cubic indium monophosphide (F-43m), Cd_In substitutional defect at a 90° Shockley partial with In core, Burgers vector 1/6⟨112⟩, line along ⟨110⟩, glide plane (111), core structure: glide set, with the double-period reconstruction, one defect per 16.7 Å of line by HSE06 on r2SCAN geometries (remark: not checked against measurements; includes the potential of a charged line, which depends on the cell) -> ε(+1/-1) − E_VBM,bulk at the core 1.21 eV
ferroelectric Pca2_1 Hf0.5Zr0.5O2(111) film sandwiched between Ru(0001) electrodes under short-circuit conditions, 6 cation planes thick, ordered alloy, hcp Ru strained to fit the film, abrupt single-domain model, polarization counted from cubic fluorite, polarized from bottom to top, with one added O atom just above cation plane 4 from the bottom (by its place in the cubic fluorite), one per 45 Å², neutral cell by r2SCAN+rVV10 (remark: not checked against measurements; the added atom left the layer that it was put in) -> incorporation energy of the added O relative to O2 at 0 K, uncorrected -3.34 eV, number of electrons accepted from the defect by the atoms of the bottom electrode itself, from Bader charge analysis -0.03, net electrons gained by the top electrode's host atoms from the defect (QTAIM) -0.82, Bader charge of the added O -1.16 e
a Ge dangling bond (backed by two Ge and one O) near the interface of SiO2 on Ge(001), 0.6 Å into the Ge from interface 1, total charge 0, reaction: Ge• + HCl → Ge-Cl + H by hybrid DFT (HSE06) (remark: one path at one site in one model; an end point may not be fully relaxed; may include a change elsewhere in the stack; not checked against measurements) -> E(separated products) − E(separated reactants) 1.85 eV
amorphous indium-gallium oxide (1:5 In:Ga), Ga atom (neighbours O at 1.84, 1.85 and 1.87 Å; H at 1.58 Å; nearest metal Ga at 2.90 Å; 1.58 Å from the defect) at an O vacancy with one H 3.0 Å away (charge -1; as H on metal; the missing O was bonded to 3 Ga; the metals nearest to the vacant site are Ga at 1.4 Å, Ga at 1.7 Å, Ga at 2.2 Å, Ga at 3.5 Å and Ga at 3.5 Å) by r2SCAN ΔSCF (remark: not checked against measurements; a learned potential made the glass; metals trap two of the electrons, and in HSE06 such forms are almost never as stable as charge +1; includes a lasting rearrangement of the glass; without the cell's charged background, about 0.2 eV higher per unit of positive charge) -> gallium 2p core-level binding energy minus its mean value in the film without defects -0.12 eV
the aqueous conversion of [Cd(C2H8N2)2(H2O)2]²⁺ (distorted octahedral, singlet, ligand bound by 4 amine N) to [Cd(C2H8N2)2]²⁺ (tetrahedral, singlet, ligand bound by 4 amine N), balanced by liquid water; ligand, in any protonation state: ethylenediamine by r2SCAN-D4/SMD//B3LYP-D4 with no outer waters (remark: not checked against measurements) -> ΔG° at 25 °C 5.7 kJ mol⁻¹
amorphous SiO2 with a surface OH density of 4.1 nm⁻², reaction O-H* + O-BH2* → (O)2BH* + H2 (later ligand exchange; following O-H* + BH3 → O-BH2* + H2; the grafted B is bonded to one O and one OH of the surface), 1.45 nm² cell by rev-vdW-DF2//r2SCAN+rVV10 (remark: r2SCAN+rVV10 missed its lab check on barriers; one patch of a glass that a learned potential made) -> reaction barrier 0.97 eV, E_a,rev (from adsorbed products) 1.98 eV
sulfur-doped AlAs (F-43m) with a dopant concentration of 3.4×10²⁰ atoms/cm³ (1.56% of the arsenic replaced), periodic array of neutral dopants, at the undoped r2SCAN lattice, no spin-orbit coupling by DFT (r2SCAN) (remark: not checked against measurements) -> Fermi level relative to the conduction band minimum of the undoped host at the same electron concentration with a jellium background 0.219 eV
a-In–Ga–Zn–O with cation ratio In:Ga:Zn = 1:4:1, O atom (bonded to 2 Ga and 1 Zn at 1.81 to 1.94 Å) (the lower in coupling of 2 such), defect-free, quenched sample 4 by r2SCAN with semicore states (remark: such values missed their lab check; a learned potential made the glass) -> nuclear quadrupole coupling constant C_Q of ¹⁷O 4.86 MHz
conversion of In(OH)2(NHInCl2(H2O))(H2O) into In(OH)2(NH2)(H2O) and InFCl2(H2O) by reaction with HF in water, undissociated molecules at 1 mol/L in pure water, no explicit solvent by DLPNO-CCSD(T)/CBS//B3LYP-D4 plus ωB97M-V/SMD solvation (remark: checked against only a few measurements; the continuum hydrates HF too weakly) -> ΔG_rxn at 25 °C -23.0 kJ mol⁻¹
monoclinic zirconium(IV) oxide, Cl_O–La_Zr pair, charge +1, spin 1/2, on the O site with 3 Zr at a mean 2.09 Å, about C1 symmetry, nucleus: Zr with 7 O at 2.06 to 2.26 Å, 2.26 Å from the atom with the most spin by DD-PBE0 on HSE06 geometries (remark: this charge is never the stable one) -> C_Q(⁹¹Zr) -32.3 MHz, ∫(ρ↑ − ρ↓) dV over the atom's Voronoi cell -0.006 electrons
zinc-blende cadmium(II) telluride (F-43m), Ag_Cd–Na_Cd pair, charge 0, Cs symmetry, local vibrational mode: the highest of 4 found about its light atoms by DFT (r2SCAN) (remark: may lie within the host's longitudinal optical band) -> ν_harm 168 1/cm, vibrational wavenumber in the harmonic approximation using a cell with 64 sites and a single k point 168 1/cm
La-substituted InGaZnO4 (R3m, 11.1% of the Ga sublattice, 1.4×10²¹ cm⁻³), crystal with Ga and Zn in separate layers, periodic array of neutral dopants, at the undoped r2SCAN lattice, no spin-orbit coupling by DFT (r2SCAN) (remark: not checked against measurements) -> computed band gap E_g of the undoped host 1.749 eV, computed occupied–unoccupied gap of the doped cell on the sampled k-grid 1.876 eV
H-covered GaN(0001), loss peak (mostly the Ga-H stretch of GaH bonded to three N) in the infrared difference spectrum (after less before, reacting groups only, field normal to the surface, 20 cm-1 line width) of the step H* + H* → H2(g) (at two neighbouring top atoms (Ga-H and Ga-H); with H on three top atoms in four), 1.0 nm² cell by r2SCAN+rVV10 (remark: the product may have lower forms) -> ν̃_harm 1996 1/cm
amorphous In-Ga oxide (In:Ga = 2:1), In atom (bonded to 6 O; 2.82 Å from the defect) at interstitial H (charge +1; as a hydroxyl; nearest metals In at 2.5 Å, In at 2.7 Å, In at 2.7 Å, In at 2.8 Å and In at 2.9 Å) by LAK on r2SCAN geometries (remark: such values missed their lab check, which had only other elements; a learned potential made the glass) -> ¹¹⁵In quadrupolar coupling constant C_Q 200 MHz
the second transition state in the aqueous cleavage of the In-N bond of InCl2(H2O)-NHIn(OH)2(H2O) (a cluster model of InN) by HF2⁻, 3 further explicit waters, etchant at 1 mol/L, a path on which the metal first binds the new group; at this point: In-N breaks and H transfer by ωB97M-V/SMD//B3LYP-D4 -> Wiberg index of the scissile In–N bond to the leaving group 0.12, IAO atomic charge at the In centre 1.32 e, partial charge on the leaving nitrogen from intrinsic atomic orbital analysis -1.03 e
monoclinic indium gallium zinc oxide (P2/m), W_Ga defect, Ga and Zn ordered in rows, charge +1, spin 1, about Cs symmetry, nucleus: In with 6 O at 2.14 to 2.23 Å, 3.69 Å from the atom with the most spin, mean of 2 alike by r2SCAN on HSE06 geometries -> C_Q(¹¹⁵In) 145 MHz, ∫(ρ↑ − ρ↓) dV over the atom's Voronoi cell 0.009 electrons